First-principles data

Q: What does PBEsol give for cubic ordered RuGa0.5Al0.5 [Fm-3m] (on the lattice of Co2GaAl)?
A: The bulk resistivity at room temperature is 5.1 uOhm cm.

Q: What does PBEsol give for tetragonal Sc4IrZn3 [P4/mmm]?
A: The ΔHf is -0.56 eV per atom.

Q: What does optB88-vdW give for orthorhombic Ba3Ca4O7 [Immm]?
A: The conduction-band effective mass is 0.70 mₑ.

Task: estimate the HISS result for orthorhombic Rb2TeS2 [Cmc21].
Answer: mean atomic volume 33.0 A^3/atom